Calculated properties

At the r2SCAN meta-GGA level, Sc2Si4O11 [C2/c] shows an ε(0) of 8.7.